rev-vdW-DF2 gives an individual Pd atom on an uncovered GaAs(110) substrate (remark: the same calculation in r2SCAN+rVV10 missed its lab check on metal adatoms; it lies within the top layers, so is no ordinary adatom) an adsorption energy from the free atom (negative if bound) of -3.582 eV. DD-PBE0 on HSE06 geometries gives Cl on O's site next to F on O's site in monoclinic ZrO2 (P21/c) (charge +1, spin 1/2, on the O site with 3 Zr at a mean 2.09 Å and the O site with 3 Zr at a mean 2.09 Å, about C1 symmetry, nucleus: O with 4 Zr at 2.11 to 2.29 Å, 2.11 Å from the atom with the most spin) an isotropic ¹⁷O hyperfine coupling a of 1.35 MHz, an axial ¹⁷O hyperfine coupling b (A∥ = a + 2b) of -7.72 MHz, a quadrupole coupling eQVzz/h of ¹⁷O of -0.55 MHz and a net spin on the atom (in its Voronoi cell) of 0.077 electrons. ωB97M-V/SMD//B3LYP-D4 with no outer waters predicts that the aqueous conversion of [WO(C3H2O4)(OH)(H2O)2] (distorted octahedral, doublet, ligand bound by 2 carboxyl O) to [WO(C3H2O4)(OH)(H2O)] (trigonal bipyramidal, doublet, ligand bound by 2 carboxyl O) (balanced by liquid water; ligand, in any protonation state: malonate) (remark: not checked against measurements) has a standard Gibbs energy change at 25 °C of 18.6 kJ/mol. ωB97M-V//ωB97X-D3(BJ) predicts that the gas-phase ligand exchange Ru(C2H5)Cp(CO)2 + SiH2I2 → RuCpI(CO)2 + SiH2ICH2CH3 (remark: not checked against measurements) has a reaction enthalpy at 298 K of -78.1 kJ/mol, a Gibbs energy of reaction at 100 °C and 1 bar of -82.0 kJ/mol, a Gibbs energy of reaction at 200 °C and 1 bar of -82.8 kJ/mol, a Gibbs energy of reaction at 300 °C and 1 bar of -83.6 kJ/mol and a Gibbs energy of reaction at 400 °C and 1 bar of -84.4 kJ/mol. LAK on r²SCAN geometries predicts that an O atom (bonded to 2 In and 1 Zn; 3.41 Å from the defect) at an O vacancy with one H 2.7 Å away (charge -1; as H on metal; the missing O was bonded to 3 In and 1 Zn; the metals nearest to the vacant site are In at 1.5 Å, In at 2.1 Å, Zn at 2.2 Å, In at 2.4 Å and In at 3.7 Å) in amorphous oxide of In and Zn in the atomic ratio 2:1 (remark: such values missed their lab check; a learned potential made the glass; it may ionize in a larger cell; metals trap two of the electrons, and in HSE06 such forms are almost never as stable as charge +1) has a quadrupole coupling C_Q of ¹⁷O of 4.26 MHz. transition-state theory on r²SCAN+rVV10 predicts that one NH3 molecule in amorphous GeS2 (at one cell's bottleneck, in a ring of 9 Ge and 9 S atoms, centred 2.21 Å from the nearest atom of the undisturbed glass, closest contact N to Ge 2.17 Å) (remark: not checked against measurements; a learned potential made the glass; may hold only below about 10^-7 Pa; a lower path may be missing; the top is approximate, as no saddle converged; uncertain by an order of magnitude or more; a real film may be far more permeable) has a log10 of the permeability in mol/(m s Pa) (that cell's, dilute gas, 25 °C) of -14.1. BEEF-vdW on rescaled rev-vdW-DF2 geometries gives the Co/Si-terminated CoSi(100) slab with Rh substituted for one of its top-layer Si atoms (remark: the same calculation in rev-vdW-DF2 missed its lab check on pure metals; the clean slab may be magnetic) a substitution energy (Rh taken from solid Rh, Si returned to solid Si) of 1.55 eV. HSE06 predicts that an O vacancy with added H and OH near the interface of HfO2/SiO2 on Si(001) (0.1 Å into the amorphous SiO2 from interface 1, the upper (001) face of Si against SiO2) (remark: one site in one model; shallow levels aren't counted; a lower structure may be missing) has a stable charge across the gap of Si of 0.00 e. DD-PBE0 on HSE06 geometries gives the complex formed by a Ba dopant on a Hf site and an interstitial H atom (Ba_Hf–H_i) in monoclinic hafnium(IV) oxide (charge 0, spin 1/2, about C1 symmetry, nucleus: Hf with 7 O at 1.98 to 2.35 Å, 2.28 Å from the atom with the most spin) (remark: this charge is never the stable one) a net spin on the atom (in its Voronoi cell) of -0.012 electrons. PBEsol on rescaled r²SCAN geometries gives N at a vacancy trap on the Ta sublattice of tantalum disilicide (TaSi2) (#180) (N next to 4 Si, including the vacancy's formation, N taken from N2 gas, removed Ta referred to the pure element) (remark: not checked against measurements) a solution energy (without zero-point energy) of 3.92 eV and a solution energy (with zero-point energy from r2SCAN) of 3.94 eV. r²SCAN+rVV10 predicts that the etch step (*Ge)GeBr3 → *GeBr + GeBr2(g) (GeBr2 leaving) on Ge(111), with one H on each top Ge atom (1.25 nm² cell) (remark: so low a frequency is only rough) has a lower bound on the transition state's imaginary frequency of 85 cm-1. rev-vdW-DF2 gives the band of the C-C stretch of CH3 bonded to C (mixed with the rock of CH3 bonded to C; the higher in wavenumber of 2 such; 2 modes per cell) at the reacting site after the step N-H* + Hf(NEtMe)4 → N-Hf(NEtMe)3* + HNEtMe on AlN(10-10) slab with a single H adsorbed on every top-layer N and a single NH2 on every top-layer Al (0.9 nm² cell) (remark: not checked against measurements; the product may have lower forms) an infrared intensity (per cell, field normal to the surface) of 1.5 km/mol. RPBE//rev-vdW-DF2 predicts that SiH2I2* dissociation into SiHI2* and H* on Si-terminated Mo3Si(110) with 5.9 preadsorbed I atoms per nm² (1.35 nm² cell) (remark: the layer rearranges into a higher form than its reference, and a lower one may exist; any barrier to entering the layer is left out) has an energy of the transition state relative to the gas-phase reactant of 2.30 eV. PBEsol on r²SCAN+rVV10 geometries gives a free-standing (001) film of 6 cation layers cut from tetragonal (P42/nmc) Hf0.5Zr0.5O2 (indexed on a 3.6 × 3.6 × 5.2 Å cell, Hf and Zr in alternate planes, with 2 HCl taken up on each face per 26 Å² cell) (remark: not checked against measurements; the bare film is only metastable) an energy change from the bare film (per HCl taken up, negative if favorable) of -1.271 eV. PBEsol on HSE06 geometries predicts that an interstitial Rh atom (Rh_i) in 4H-carborundum (#186) (4H polytype, charge 0, spin 1/2, about C1 symmetry) has a net spin on all the C atoms of 0.62 electrons, a net spin on all the Rh atoms of 0.21 electrons and a net spin on all the Si atoms of 0.16 electrons. HSE06 on r²SCAN geometries predicts that an O atom (bonded to 2 In and 1 Ga at 1.89 to 2.11 Å) in amorphous In-Ga oxide (In:Ga = 1:2) (defect-free, quenched sample 3) (remark: such values missed their lab check; a learned potential made the glass) has a quadrupole coupling C_Q of ¹⁷O of 3.47 MHz. harmonic transition-state theory on r²SCAN+rVV10//rev-vdW-DF2 predicts that the surface step CH2CH* + O* → C2H2* + OH* on the (100) face of rhodium (remark: the same calculation in rev-vdW-DF2 missed its lab check on barriers; a lower path, on which other bonds change too, may exist) has a log10 of the forward rate constant in s⁻¹ (200 °C, per site at unit coverages) of 0.4, a log10 of the forward rate constant in s⁻¹ (300 °C, per site at unit coverages) of 2.6, a log10 of the forward rate constant in s⁻¹ (400 °C, per site at unit coverages) of 4.2 and a log10 of the backward rate constant in s⁻¹ (300 °C, per site at unit coverages) of -2.4. r2SCAN predicts that a Ga atom (bonded to 5 O; 2.83 Å from the defect) at interstitial H (charge -1; as a hydroxyl; nearest metals Ga at 2.4 Å, Zn at 2.5 Å, Zn at 2.5 Å, Ga at 2.8 Å and Ga at 3.0 Å) in amorphous oxide of Ga and Zn in the atomic ratio 1:1 (remark: not checked against measurements; a learned potential made the glass; metals trap two of the electrons; without the cell's charged background, about 0.2 eV higher per unit of positive charge; with the core hole its sign may differ) has an initial-state Ga 1s binding-energy shift (relative to its element's mean in the defect-free film) of -0.26 eV and an initial-state Ga 1s binding-energy shift (relative to the same atom without the defect) of -0.06 eV. rev-vdW-DF2//r²SCAN+rVV10 predicts that the reaction Si3H8(g) → Si3H7* + H* (dissociative adsorption; Si3H7 goes to the Si rest atom and H to the Si adatom) at an adatom and the nearest rest atom (bare Si and bare Si) on clean silicon (111) surface with a 2×2 array of adatoms (1.54 nm² cell) (remark: not checked against measurements) has an adsorption energy before reaction (negative if bound) of -0.51 eV and a reaction energy (from the separated reactants to the product) of -2.05 eV. CCSD(T)//ωB97X-D3(BJ) predicts that the protolytic elimination of HCl from InCl2I + HI to form InClI2 in the gas phase (remark: the same calculation in ωB97M-V missed its lab check on activation energies; its basis overbinds saddles with such heavy atoms, so the barrier is probably too low) has an activation enthalpy at 298 K (from separated reactants, singlet path) of -18.4 kJ/mol. harmonic transition-state theory on r²SCAN+rVV10//rev-vdW-DF2 predicts that the reaction Ti(CH3CH(CH3)O)4* → Ti(CH3CH(CH3)O)3(CH3C(CH3)O)* + H* on Si-terminated C54-TiSi2(111) precovered with 17.6 Ti per nm² (1.82 nm² cell) (remark: the same calculation in rev-vdW-DF2 missed its lab check on clean surfaces' barriers; may include the slab's own magnetism; an adsorbed state may be short-lived; the surface itself rearranges; only an estimate, as no saddle converged; may be too fast, as any rise to the separated fragments isn't counted) has a log10 of the forward rate constant in s⁻¹ (200 °C) of 8.5, a log10 of the forward rate constant in s⁻¹ (300 °C) of 9.2 and a log10 of the forward rate constant in s⁻¹ (400 °C) of 9.7. r²SCAN+rVV10 gives wurtzite ZnO with Na on 25% of the cation sites and In on 25% of the cation sites (stress-free, one quasi-random Zn24Na12In12O48 cell, single domain) a clamped-ion elastic constant C33 of 231 GPa. r²SCAN on HSE06 geometries predicts that a Cr dopant on a Ti site (Cr_Ti) in anatase titanium(IV) oxide (#141) (charge +2, spin 1, about Cs symmetry, nucleus: O with 1 Cr at 1.62 Å and 2 Ti at 2.18 to 2.30 Å, 1.62 Å from the atom with the most spin) (remark: a lower, rearranged state exists; the ground state is unsure; in a test radical the isotropic part was over 25% off the all-electron value) has an isotropic ¹⁷O hyperfine coupling a of 8.43 MHz and an axial ¹⁷O hyperfine coupling b (A∥ = a + 2b) of 3.52 MHz. G0W0@ωB97X-D3(BJ)//ωB97X-D3(BJ) predicts that gaseous SbF2Br (name: bromodifluoroantimony) (remark: not checked against measurements) has a binding energy of occupied level 8 (counted from the highest, with levels of like energy grouped) of 16.3 eV, a binding energy of occupied level 9 (counted from the highest, with levels of like energy grouped) of 19.5 eV, a binding energy of occupied level 10 (counted from the highest, with levels of like energy grouped) of 24.8 eV and a binding energy of occupied level 11 (counted from the highest, with levels of like energy grouped) of 36.2 eV. r²SCAN molecular dynamics predicts that the W knock-on in tungsten(IV) sulfide (WS2) (2H polytype, bonded to 6 S, 150-atom cell at 0 K, at r2SCAN+rVV10's lattice, kicked along [-0.32 1 -0.68 -0.47], 16° from pointing at a bonded neighbour, on a line that passes 0.7 Å from the S atom 2.3 Å ahead) (remark: not checked against measurements; from the kinematics of one head-on collision with a free atom) has a minimum Xe ion energy to give the threshold recoil (for any lasting damage) of 18.5 eV and a minimum electron energy to give the threshold recoil (for any lasting damage) of 832 keV. LC-ωPBE-D3(BJ)/SMD//B3LYP-D4 with no outer waters predicts that the aqueous conversion of [MoO2(C2HO4)2(H2O)] (distorted octahedral, singlet, ligand bound by 3 carboxyl O, protonated at carboxyl O ×2) to [MoO2(C2HO4)2(H2O)2] (octahedral, singlet, ligand bound by 2 carboxyl O, protonated at carboxyl O ×2) (balanced by liquid water; ligand, in any protonation state: oxalate) (remark: not checked against measurements) has a standard Gibbs energy change at 25 °C of 17.1 kJ/mol. harmonic transition-state theory on rev-vdW-DF2 predicts that the reaction Ru(CH2CHCHCH2)(PhEt)* → Ru(CH2CHCHCH2)* + PhEt* on Ru(10-15) precovered with 5.9 CO per nm² (1.69 nm² cell, PhEt: ethylbenzene) (remark: this method missed its lab check on clean surfaces' barriers; an adsorbed state may be short-lived; the saddle is mainly another motion than the bond's breaking; may be too fast, as any rise to the separated fragments isn't counted) has a log10 of the forward rate constant in s⁻¹ (200 °C) of 10.6, a log10 of the forward rate constant in s⁻¹ (300 °C) of 10.8 and a log10 of the forward rate constant in s⁻¹ (400 °C) of 11.0. HISS gives the complex formed by an interstitial H atom and an interstitial O atom (H_i–O_i) in zinc blende Si0.5Ge0.5 (an ordered alloy, net spin 0 μB at charge +1 and 1 μB at charge 0, in a metastable form at charge +1) (remark: one charge is never the lowest (negative U); this method missed its lab check) a transition level above valence band (+1/0) of 0.95 eV and a transition level below conduction band (+1/0) of 0.40 eV. HSE06 on r²SCAN+rVV10 geometries predicts that vacancy-compensated N-doped tetragonal ZrO2 (P42/nmc), with N on 3.12% of anion sites and vacancies on 1.56% of O sites (clamped to the polar phase's (111) plane at -2% biaxial strain, in its own lowest orientation, Zr32O61N2 cell) (remark: the same calculation in r2SCAN+rVV10 missed its lab check) has an energy relative to the polar Pca21 film of -1.8 meV per formula unit. PBEsol gives the band of the Mo-Cl stretch of Cl bonded to Mo (one mode per cell) at the reacting site after the step MoOCl4 → MoOCl3* + Cl* on pristine Ir(111) slab (1.0 nm² cell) (remark: such values missed their lab check in r2SCAN+rVV10; the product may have lower forms) a harmonic wavenumber of 387 cm-1. r²SCAN-D4/SMD//B3LYP-D4 gives the aqueous cleavage of the Si-N bond of SiF3-N(SiH3)2 (a cluster model of silicon nitride) by water (helped by acetic acid) (3 further explicit waters, etchant at 1 mol/L, associative path) (remark: this method missed its lab check; the change with temperature is unreliable; ωB97M-V's Si-N barriers are far below those from measured etch rates) a log10 of the Eyring rate per bond in s⁻¹ (80 °C, 1 mol/L of etchant) of 5.9. r²SCAN ΔSCF gives the nearest metal to an H on metal at interstitial H (charge -1) in amorphous In-Ga-Zn oxide (In:Ga:Zn = 1:1:4) (remark: not checked against measurements; a learned potential made the glass; some sites include a lasting rearrangement of the glass; most sites probably have a lower form) a scatter (1σ) of the core-level Zn 2p binding-energy shift (over 17 sites where that is Zn) of 0.19 eV.